Calculated properties

compound  space group  theory  volume [Å³/atom]
Ca₂PbI₆  No. 166  optB86b-vdW  40.6
Hg₂CdBrF₅  No. 156  r²SCAN+D4  15.8